DFT results

1. interstitial O in amorphous In-Ga-Zn oxide (In:Ga:Zn = 5:1:3), at a site where it rests at charge 0 as a peroxide ion, with O bonded to In at 2.15 Å, In at 2.15 Å, Ga at 2.33 Å, and O bonded to Ga at 1.91 Å, In at 2.51 Å, Fermi level at the conduction band minimum, against ½O2: r2SCAN meta-GGA (remark: a learned potential made the glass; not checked against measurements, and a related check on crystals missed; one site in one model) formation energy (charge 0) 0.67 eV, formation energy (charge -2) -0.49 eV
2. surface-bound CH₂CH on aluminum-terminated θ-CuAl₂(001): optB88-vdW//rev-vdW-DF2 (remark: the same calculation in rev-vdW-DF2 missed its lab check) formation energy (against CH4(g) and H2(g)) 1.24 eV
3. Si vacancy close to the SiO₂/4H-SiC interface, SiO₂ covering both polar faces of the 4H-SiC, 6.4 Å into the 4H-SiC from interface 2, the C face, (000-1), of 4H-SiC against SiO2, at a site bonded to 4 C, Fermi level at the VBM of 4H-SiC, against Si: HSE06 hybrid DFT (remark: one site in one model; the defect moves or rebonds away from this site; a broken-symmetry spin state; not checked against measurements) formation energy (charge 0) 7.45 eV
4. interstitial O₂ molecule in 10:1:1 amorphous In-Ga-Zn oxide (ratio In:Ga:Zn), average over void-adjacent sites, E_F = E_C, referenced to gas-phase O₂: r2SCAN meta-GGA (remark: a learned potential made the glass; not checked against measurements, and a related check on crystals missed; without dispersion) formation energy (charge 0) 0.77 eV, formation energy (charge -1) 0.61 eV, formation energy (charge -2) 0.42 eV
5. CCCC on Al/Ni-terminated NiAl(110): rev-vdW-DF2 (remark: this method missed its lab check) formation energy (against CH4(g) and H2(g)) 8.13 eV
6. self-trapped holes (peroxide, charge state +2) in amorphous In-Ga-O (In:Ga = 1:1), within a few angstroms of a valence-band-edge oxygen atom, originally with indium neighbors at 2.04, 2.10 and 2.11 Å, Fermi energy at the conduction band edge, with respect to the perfect film: HSE06 hybrid DFT (remark: a learned potential made the glass; not checked against measurements, and a related check on crystals missed; one site in one model) formation energy (charge +2) 3.18 eV
7. an interstitial N2 molecule in amorphous In-Ga oxide (In:Ga = 1:5), at a site beside a void where it rests at charge 0 as an N2 molecule, with N bonded to no metal, and N bonded to no metal, Fermi level at the conduction band minimum, against N2 gas: r2SCAN meta-GGA (remark: a learned potential made the glass; not checked against measurements; without dispersion; one site in one model) formation energy (charge 0) 0.94 eV
8. adsorbed Co(CH₃CH(CH₃)NCHCNCH(CH₃)CH₃) fragment on the Si-terminated (111) facet of CoSi₂: rev-vdW-DF2 (remark: this method missed its lab check) formation energy (against Co(s), CH4(g), NH3(g) and H2(g)) 5.49 eV
9. HCOO adsorbate on Mo(111): r2SCAN+rVV10//rev-vdW-DF2 (remark: the same calculation in rev-vdW-DF2 missed its lab check) formation energy (against H2O(g), CH4(g) and H2(g)) -0.23 eV
10. Ru(EtCp) adsorbed on Ru(10-11): rev-vdW-DF2 (remark: this method missed its lab check) formation energy (against Ru(s), CH4(g) and H2(g)) 5.20 eV
11. adsorbed Ta(CO)₃ on Al-terminated Al₃Ta(110): r2SCAN+rVV10//rev-vdW-DF2 (remark: the same calculation in rev-vdW-DF2 missed its lab check) formation energy (against Ta(s), CH4(g), H2O(g) and H2(g)) 5.30 eV
12. Ni(cyclo[C(CHCH3)CHCHCHCH])(EtCp) adsorbed on Ni/Si-terminated NiSi(111): RPBE//rev-vdW-DF2 (remark: the same calculation in rev-vdW-DF2 missed its lab check; some starts fell apart, so it may be short-lived) formation energy (against Ni(s), CH4(g) and H2(g)) 16.64 eV
13. Ti(CH3CH(CH3)O)3 adsorbed on Si-terminated C54-TiSi2(111): RPBE//rev-vdW-DF2 (remark: the same calculation in rev-vdW-DF2 missed its lab check) formation energy (against Ti(s), CH4(g), H2O(g) and H2(g)) 4.63 eV
14. self-trapped holes (peroxide, charge state +2) in amorphous In-Zn-O (In:Zn = 1:3), on atoms within a few Å of an O site at the top of the valence band, originally bonded to Zn at 1.93 Å, Zn at 1.96 Å, Zn at 1.97 Å, Zn at 2.01 Å, Fermi level at the conduction band minimum, against the perfect film: DD-PBE0 (remark: a learned potential made the glass; not checked against measurements, and a related check on crystals missed; one site in one model) formation energy (charge +2) 3.47 eV
15. interstitial O in amorphous In-Ga-O with an In/Ga atomic ratio of 2/1, peroxide-type site, coordination in charge state 0: O_a (Ga 1.98 Å, In 2.26 Å), O_b (In 2.22 Å, In 2.24 Å), Fermi level: CBM, reference: ½O₂: r2SCAN meta-GGA (remark: a learned potential made the glass; not checked against measurements, and a related check on crystals missed; one site in one model) formation energy (charge 0) 0.69 eV, formation energy (charge -2) -0.49 eV
16. interstitial H in amorphous Ga-Zn oxide (Ga:Zn = 5:1), mean over 23 sites with 2 Ga around the hydroxyl's O, Fermi level at the conduction band minimum, against ½H2: HSE06 hybrid DFT (remark: a learned potential made the glass; not checked against measurements) formation energy (charge +1) 0.04 eV
17. N_O defect in melt-quenched amorphous InGaZnO₄ (quench rate: 3 K/ps), oxygen position formerly bound to zinc (1.98 Å) and indium (2.15, 2.17, 2.19 Å), electron chemical potential at the CBM, atomic references ½N₂ and ½O₂: r2SCAN meta-GGA (remark: a learned potential made the glass; not checked against measurements, and a related check on crystals missed; one site in one model) formation energy (charge +1) 5.99 eV, formation energy (charge -1) 4.52 eV
18. incorporated water (one molecule, as H2O or two hydroxyls) in amorphous In-Ga-Zn-O with [In]:[Ga]:[Zn] = 1:1:2, at a site beside a void where it rests at charge 0 as two hydroxyls, with O bonded to Ga at 1.87 Å, Zn at 2.03 Å, and O bonded to Zn at 2.04 Å, Zn at 2.19 Å, In at 2.19 Å, Fermi level at the conduction band minimum, against water vapour: HSE06 hybrid DFT (remark: a learned potential made the glass; not checked against measurements, and a related check on crystals missed; without dispersion; one site in one model; includes a lasting rearrangement of the glass) formation energy (charge 0) -0.77 eV
19. adsorbed P2 on Si-terminated Mo₃Si(110): rev-vdW-DF2 (remark: this method missed its lab check; a bond is so stretched that an adsorbate may be little more than its pieces) formation energy (against PH3(g) and H2(g)) -2.41 eV
20. SiH₂ on Si-terminated MnP-type RhSi(011), axes b < a < c: RPBE//rev-vdW-DF2 (remark: the same calculation in rev-vdW-DF2 missed its lab check) formation energy (against SiH4(g) and H2(g)) -0.46 eV
21. SiHCl₂ on Si/Ti-terminated Ti₅Si₃(0001): optB88-vdW//rev-vdW-DF2 (remark: the same calculation in rev-vdW-DF2 missed its lab check; the program warned about an electronic state; some starts fell apart, so it may be short-lived) formation energy (against HCl(g), SiH4(g) and H2(g)) -4.12 eV
22. CF₂C(O)CC(CF)O adsorbate on Cu(111): optB88-vdW//rev-vdW-DF2 (remark: the same calculation in rev-vdW-DF2 missed its lab check) formation energy (against H2O(g), CH4(g), HF(g) and H2(g)) 11.42 eV
23. H interstitial near the amorphous Al₂O₃/amorphous In₃GaZn₂O₈ interface, 5.8 Å inside a-Al₂O₃ from interface 1, coordinated by 1 O (q = +1) or 2 Al (q = -1), E_F = E_V of a-In₃GaZn₂O₈, H₂ molecule reference: HSE06 hybrid DFT (remark: one site in one model; not checked against measurements) formation energy (charge 0) 2.58 eV
24. HfBr₂ on Hf/N-terminated HfN(100): r2SCAN+rVV10//rev-vdW-DF2 (remark: the same calculation in rev-vdW-DF2 missed its lab check) formation energy (against Hf(s), HBr(g) and H2(g)) -4.79 eV
25. Ti(CH3CH(CH3)O)3(NH) adsorbed on N/Ti-terminated TiN(100): r2SCAN+rVV10//rev-vdW-DF2 (remark: the same calculation in rev-vdW-DF2 missed its lab check) formation energy (against Ti(s), CH4(g), H2O(g), NH3(g) and H2(g)) -0.51 eV
26. self-trapped holes (peroxide, charge state +2) in amorphous In-Ga-O (In:Ga = 3:1), on atoms within a few Å of an O site at the VBM, initially bonded to Ga (1.82 Å), In (2.06 Å) and In (2.10 Å), E_F at the CBM, relative to the pristine film: HSE06 (relaxed in HSE06) (remark: a learned potential made the glass; not checked against measurements, and a related check on crystals missed; one site in one model) formation energy (charge +2) 2.07 eV
27. a-In-Ga-Zn-O (In:Ga:Zn = 3:1:1) containing an O_i defect, at a site where it rests at charge 0 as a peroxide ion, with O bonded to In at 2.19 Å, In at 2.24 Å, and O bonded to Zn at 2.05 Å, In at 2.21 Å, In at 2.22 Å, Fermi level at the conduction band minimum, against ½O2: DD-PBE0 (remark: a learned potential made the glass; not checked against measurements, and a related check on crystals missed; one site in one model) formation energy (charge 0) 0.99 eV, formation energy (charge -2) -0.88 eV
28. adsorbed SiHI₂ on the silicon-terminated (210) surface of TiSi (indexed with b < c < a): optB88-vdW//rev-vdW-DF2 (remark: the same calculation in rev-vdW-DF2 missed its lab check; a bond is so stretched that an adsorbate may be little more than its pieces; some starts fell apart, so it may be short-lived) formation energy (against HI(g), SiH4(g) and H2(g)) -3.41 eV
29. N on O's site in amorphous In-Zn oxide (In:Zn = 1:1), at an O site originally bonded to Zn at 1.95 Å, In at 2.07 Å, Zn at 2.08 Å, In at 2.14 Å, Fermi level at the conduction band minimum, against ½N2 and ½O2: HISS (remark: a learned potential made the glass; not checked against measurements, and a related check on crystals missed; one site in one model) formation energy (charge +1) 6.85 eV, formation energy (charge -1) 3.80 eV
30. ScCp adsorbed on Al/Sc-terminated Al3Sc(111): r2SCAN+rVV10//rev-vdW-DF2 (remark: the same calculation in rev-vdW-DF2 missed its lab check) formation energy (against Sc(s), CH4(g) and H2(g)) 4.06 eV
31. Ir(cyclo[CCH2CH2CHCHCH2CH2CH])(MeCp) adsorbed on Ir(111) precovered with 5.0 O per nm², slab area 1.61 × 10⁻¹⁴ cm² per cell: rev-vdW-DF2 (remark: this method missed its lab check on clean surfaces) formation energy (against Ir(s), CH4(g) and H2(g)) 12.02 eV, change in adsorption energy from the clean surface (positive if weaker) 0.66 eV
32. adsorbed CH₃CCH₃ on Si-terminated NiSi₂(111): r2SCAN+rVV10//rev-vdW-DF2 (remark: the same calculation in rev-vdW-DF2 missed its lab check) formation energy (against CH4(g) and H2(g)) 2.59 eV